First-principles data

vdW-DF3-opt2 gives Nb6CN2 (10-10) [P-31m, trigonal] (13.8 Å thick layer) a work function Φ of 3.92 eV.
vdW-DF2 gives a neutral Al vacancy (VAl) (site 4 of 5) in Ti4CuAl5 [P3m1, trigonal] (supercell of 40 atoms) an average DOS within approximately ±0.4 eV of the Fermi level of 0.850 states/eV per atom.
HSE06 gives WSn3S4Se4 [R3m, rhombohedral] an average DOS within approximately ±0.4 eV of the Fermi level of 0.334 states/eV per atom.
r²SCAN predicts that Zr3Ti3CoS2 [P-62m, hexagonal] has an elastic modulus C33 of 244.7 GPa, an elastic modulus C44 of 103.3 GPa, a Poisson's ratio (Hill) of 0.262, a longitudinal wave velocity of the polycrystalline aggregate of 6.504 km/s, a S-wave velocity of the polycrystalline material of 3.692 km/s and a Debye temperature derived from elastic moduli of 483.0 K.
PBEsol gives Zr4ZnInC2 [Amm2, orthorhombic] a volume per atom of 17.3 Å³ per atom.
r²SCAN predicts that Al substituting for Mg in Ba4Mg3 [Cmmm] (1 in 12) has an average DOS within approximately ±0.4 eV of the Fermi level of 1.285 states/eV per atom.
r²SCAN+SOC gives Ca8Mg2Rh (001) [C2/m, monoclinic] (20.1 Å thick layer) (remark: doubtful: it includes the strain energy of another functional's geometry) a γ_surf of 0.53 J/m2.
LDA predicts that the (10-10) surface of Ti4Nb3Pt2 [P-3m1] (7.7 Å film) has a work function Φ of 4.15 eV.
r²SCAN predicts that Nb3CN2 [P21] has an average DOS within approximately ±0.4 eV of the Fermi level of 0.336 states/eV per atom.
LDA gives CdZn2Se3 (010) [Cc, monoclinic] (6.1 Å thick layer) an electron affinity (EA) of 4.28 eV.
HSE06 predicts that Hf4AlP (100) [I422, tetragonal] (13.1 Å thick layer) has a work function Φ of 3.09 eV.
r²SCAN predicts that a neutral Sb-on-In antisite (site 3 of 5) in In5GaP4Sb2 [Cm] (36-atom cell) has an average outward displacement of the defect's nearest neighbors of 0.136 angstrom and a largest atomic shift in the host crystal of 0.204 angstrom.
PBEsol predicts that GaAl3As3Sb (11-20) [P3m1, trigonal] (8.2 Å thick layer) has a γ_surf of 0.59 J/m2.
r²SCAN gives the (100) surface of FePd3Cu [Cmcm] (3.9 Å film) (remark: doubtful) a degree of spin polarisation around EF of -58.31 %.
HSE03 gives IrRh4Al5 (101) [P4/mmm, tetragonal] (11.7 Å thick layer) a work function Φ of 3.66 eV.
r²SCAN+D3(BJ) gives In substituting for Ge (InGe) (next to 6 Se) in Sn2Ge2SSe7 [P1, triclinic] (1 out of 4) a lattice constant a of 3.710 angstrom, a unit-cell edge length b of 6.412 angstrom, a lattice parameter c of 12.94 angstrom, an average bond length at the dopant site (6 nearest neighbors) of 2.717 angstrom and a lattice volume change on a per-atom basis of 1.424 %.
EV93 predicts that Pt substituting for Nb (PtNb) in rock salt NbC (1 out of 27) has an average DOS within approximately ±0.4 eV of the Fermi level of 0.391 states/eV per atom.
PBEsol gives a neutral Mg antisite on the U site (MgU) in Ba2MgUO6 [Fm-3m, cubic] (40-atom supercell, elemental reference states) a ΔEf of 11.72 eV.
HISS predicts that In2Al3P4Sb (010) [Cm, monoclinic] (6.1 Å thick layer) has an electron affinity (EA) of 4.73 eV.
r²SCAN predicts that Hf3TiAu4 [Fmm2] has a volume per atom of 18.7 Å³ per atom.
PET-MAD-S 1.6 (machine-learned potential) predicts that ZrMo3Hf2Ta2C4N4 [C2/m, monoclinic] has a bulk modulus of 259 GPa.
LDA predicts that Ga2AlN2As (100) [Imm2, orthorhombic] (6.8 Å thick layer) has a work function Φ of 4.29 eV.
PBEsol predicts that MgLaSi2 (110) [I41/amd, tetragonal] (6.0 Å thick layer) has a γ_surf of 1.13 J/m2.
rVV10 predicts that Si substituting for Ga (next to 1 Au and 4 Te) in AuGaTe2 [P1] (1 in 8) has a calculated gap between the highest occupied and lowest unoccupied levels of 0.000 eV.